First-principles data

A C dangling bond (backed by three Si, a C adatom on the hollow site) (charge -1; 0.4 Å into the amorphous SiO2 from the interface at the Si face (0001) of 4H-SiC; nearest its centre are C at 0.0 Å, Si at 1.9 Å and Si at 1.9 Å) in a stack of 4H-SiC/SiO2 heterostructure formed on the polar faces (model no. 4) was studied in PBEsol on HSE06 geometries (remark: atoms' shifts narrowly missed their lab check; one small model of the interface), where its initial-state C 1s XPS shift produced by the defect at a single atomic site 0.0 Å from its center equals -1.42 eV, its mean initial-state Si 2p core-electron binding energy shift (ΔCEBE) induced by the defect on 2 atoms lying 1.9 Å from its centre, the lower in value of 2 classes at that radius equals -0.89 eV, its defect-induced chemical shift of the silicon 2p binding energy (initial state, one atom, higher-valued of 2 environments at 1.9 Å from the defect centre) equals -0.84 eV, its defect-induced initial-state C 1s binding-energy shift averaged over 3 atoms 2.7 Å from the defect center equals -0.63 eV, its defect-induced initial-state O 1s binding-energy shift averaged over 2 atoms 3.3 Å from the defect center equals -0.55 eV and its initial-state Si 2p XPS shift produced by the defect at a single atomic site 3.6 Å from its center equals -0.48 eV.